[r²SCAN] yttrium molybdenum selenide (YMoSe3) (P3m1): magnetic moment = 0.42 μB per atom